Computed values

When a TlScSe2(0001) slab (No. 166) is calculated with DFT-r2SCAN, the IP is 3.96 eV.